Simulation summary

Formula & Space group & System & Theory & Remark & Result & measured \\
\hline
W2S3Te & P3m1 & neutral Te-on-W antisite (next to 6 S), 24-atom cell, from the pure elements & SevenNet-l3i5 (machine-learned potential) & doubtful: it includes the strain energy of another functional's geometry & E$_{form}$ 5.33 eV & - \\
MoGeSi & I4mm, #107 & - & DFT-PBE & - & N(E) within ~0.4 eV of E$_{F}$ 0.173 states/eV per atom & - \\
WTiIr$_{2}$O$_{8}$ & Immm, #71 & - & DFT-PBEsol & - & N(E) within ~0.4 eV of E$_{F}$ 0.333 states/eV per atom; VRH shear modulus G 80.07 GPa; VRH-averaged elastic modulus E 218.9 GPa; Poisson's ratio (Hill) 0.367; aggregate compressional wave velocity V$_{P}$ 6.302 km/s; v$_{t}$ (polycrystal) 2.887 km/s & - \\
(010)-oriented HfZrO$_{4}$ surface & P2$_{1}$/m, #11 & 3.6-Å-thick slab & DFT-PBE & - & γ$_{surf}$ 0.81 J/m^2 & - \\
NiTeSe & P3m1, #156 & - & revPBE & - & N(E) within ~0.2 eV of E$_{F}$ 0.518 states/eV per atom; average electron speed at the Fermi level 4.876 10⁵ m/s & - \\
wurtzite AlN & P63mc & - & PBE0@PBE & - & calculated E$_{gap}$ 6.17 eV & band gap 6.2 eV (2H, direct) \\
ScCdInO4 & R3m & (11-20) surface, 8.5 Å film & DFT-PBE & - & E$_{vac}$ − E$_{VBM}$ 5.18 eV & - \\
CuAl7 & Cmmm & (010) surface, 17.3 Å film & DFT-PBE & - & γ$_{surf}$ 0.98 J/m^2 & - \\
WMoGeSi$_{3}$ & P4mm, #99 & Pb$_\text{Ge}$, sublattice concentration 1/4 & PET-OMAD-S (machine-learned potential) & - & ΔE$_{sub}$ 2.87 eV & - \\
(11$\bar{2}$0)-oriented Ta$_{2}$BP surface & R$\bar{3}$m, #166 & 5.0-Å-thick slab & SevenNet-l3i5 (machine-learned potential) & - & γ$_{surf}$ 2.16 J/m^2 & - \\
IrSnO4 & Cmmm & (100) surface, 10.0 Å film & DFT-PBE & - & γ$_{surf}$ 1.44 J/m^2 & - \\
MgO & - & (110) thin film, approximately 8 Å thick & DFT-PBE & - & electron affinity 2.52 eV & - \\